First-principles data

| crystal | system | theory | remark | result |
|---|---|---|---|---|
| thermal ALD of RuAl on Al-terminated RuAl(100) using Ru(CO)5 and then Al(C2H5)3 | doses: 10 Pa for 2 s then 100 Pa for 10 s, with 5 s purges | a mean-field microkinetic model on RPBE//rev-vdW-DF2 (worse than guessing on published processes) | this model missed its lab check; growth from the precursor alone may be false; the model has no sink for the precursor's carbon, so any that stays limits growth; no growth of RuAl, with solid C favoured; that may be false, as this functional puts deposition too far uphill | net Al growth per cycle (100 °C) 0.00 atoms/nm²; net Ru growth per cycle (100 °C) 0.00 atoms/nm²; net Al growth per cycle (200 °C) 0.00 atoms/nm²; net Ru growth per cycle (200 °C) 0.00 atoms/nm²; net Al growth per cycle (300 °C) 0.00 atoms/nm²; net Ru growth per cycle (300 °C) 0.00 atoms/nm² |
| thermal ALD of CoAl on Al/Co-terminated CoAl(110) from CoCp2, then AlH3(N(CH3)3) | doses: 10 Pa for 2 s then 100 Pa for 10 s, with 5 s purges | a mean-field microkinetic model on optB88-vdW//rev-vdW-DF2 (worse than guessing on published processes) | this model missed its lab check; the model has no sink for the precursor's carbon, so any that stays limits growth; the cycles deposit an excess of the co-reactant's metal, with solid AlN favoured; the co-reactant alone keeps depositing its own metal | net Al growth per cycle (100 °C) 1.4e+06 atoms/nm²; net Co growth per cycle (100 °C) 0.018 atoms/nm²; net Al growth per cycle (200 °C) 220000 atoms/nm²; net Co growth per cycle (200 °C) 0.00 atoms/nm²; net Al growth per cycle (300 °C) 5.8e+06 atoms/nm²; net Co growth per cycle (300 °C) 0.00 atoms/nm² |
| Ti(CH3)Cl3/AlI3/H2 thermal ALD process for TiAl on Al-terminated γ-TiAl(110) | doses: 10 Pa for 2 s then 100 Pa for 10 s then 100 Pa for 10 s, with 5 s purges | a mean-field microkinetic model on optB88-vdW//rev-vdW-DF2 (worse than guessing on published processes) | this model missed its lab check; growth from the precursor alone may be false; the model has no sink for the precursor's carbon, so any that stays limits growth; saturation is unsure, as dense layers rebuild the surface; no growth of TiAl, with solid TiC favoured; that may be false, as this functional puts deposition too far uphill; the precursor alone deposits more if its residues can form a compound | net Al growth per cycle (200 °C) -0.012 atoms/nm²; net Ti growth per cycle (200 °C) -0.012 atoms/nm² |
| thermal ALD of CuAl2 on Al-terminated θ-CuAl2(001) from Cu(hfac)2, then Al(C2H5)3 | doses: 10 Pa for 2 s then 100 Pa for 10 s, with 5 s purges, hfac: hexafluoroacetylacetonate | a mean-field microkinetic model on r²SCAN+rVV10//rev-vdW-DF2 (worse than guessing on published processes) | this model missed its lab check; the precursor already loosens a ligand as it lands; the model has no sink for the precursor's carbon, so any that stays limits growth; saturation is unsure, as dense layers rebuild the surface; no growth of CuAl2, with solid C favoured; that may be false, as this functional puts deposition too far uphill; the co-reactant alone keeps depositing its own metal | net Al growth per cycle (400 °C) 0.00 atoms/nm²; net Cu growth per cycle (400 °C) 0.00 atoms/nm² |